Computed values

r²SCAN run on ordered Hg₀.₂₅Zn₀.₇₅S [Pm, monoclinic], +1% biaxial strain in the (010) plane (remark: without LO-TO splitting) finished: highest optical phonon frequency at Γ = 335 cm^-1
GGA-PBEsol run on rhombohedral AgBiSe₂, +2.4% biaxial strain in the (11-20) plane finished: strain energy = 7.778 meV per atom, average in-plane stress (tensile positive) = 2.056 GPa
PW91 run on ordered In₀.₅Al₀.₅P₀.₇₅Sb₀.₂₅ [Amm2, orthorhombic], Ima2 order finished: m_e* = 0.12 mₑ
revPBE+D3(BJ) run on SrHg₂SnO₅ [P3m1, trigonal] finished: mean atomic volume = 14.6 A^3/atom
GGA-PBEsol run on NbCu [P4/mmm, tetragonal] finished: bulk elastic modulus = 182 GPa
PET-OMAD-S (machine-learned potential) run on RbSr2AsI2 [P-6m2] finished: formation energy from the elements = -1.44 eV atom⁻¹
r²SCAN run on LuTaO₄ [I4₁md, tetragonal] finished: direction-averaged hole mass m_h (harmonic mean) = 3.137 mₑ
GGA-PBE run on ordered Hf₀.₅Zr₀.₅Se₂ [Pc, monoclinic] (remark: doubtful: it includes the strain energy of another functional's geometry) finished: formation energy from the elements = -1.25 eV atom⁻¹
r²SCAN+rVV10 run on TeCr₃O₈ [Pm, monoclinic] finished: magnetization M = 0.50 Bohr magnetons per atom
GGA-PBEsol run on GaAlO₃ [R3m, rhombohedral], -1% biaxial strain in the (0001) plane finished: direction-averaged hole mass m_h (harmonic mean) = 0.793 mₑ, strain energy = 3.440 meV per atom, average in-plane stress (tensile positive) = -5.424 GPa
PET-OMat-S (machine-learned potential) run on Ni₅Hg₄Ga [P4/m, tetragonal] finished: G_Hill = 26.16 GPa, VRH Young's modulus = 73.07 GPa, elastic stiffness coefficient c11 = 158.5 GPa, elastic stiffness coefficient c12 = 84.00 GPa, elastic stiffness coefficient c13 = 106.8 GPa, elastic stiffness coefficient c33 = 147.6 GPa
PBE+D3(BJ) run on GeSSe [P3m1, trigonal] finished: mean atomic volume = 20.8 A^3/atom